Simulation summary

At the r2SCAN meta-GGA level, an O atom (neighbours Zn at 1.92 Å (which has 4 O), Zn at 1.93 Å (4 O), In at 2.06 Å (5 O), Zn at 2.32 Å (4 O); 3.52 Å from the defect) at an O vacancy (charge +2; the missing O was bonded to 2 In and 1 Zn; nearest metals In at 2.4 Å, In at 2.4 Å, Zn at 2.7 Å, Zn at 3.0 Å and Zn at 3.4 Å) in amorphous indium-zinc oxide (1:3 In:Zn) (remark: not checked against measurements; a learned potential made the glass; without the cell's charged background, about 0.2 eV higher per unit of positive charge; with the core hole its sign may differ) shows an O 1s binding energy shift in the initial-state approximation, relative to the O mean in the pristine film of -0.06 eV and a defect-induced initial-state shift in the O 1s binding energy of the same atom of -0.33 eV.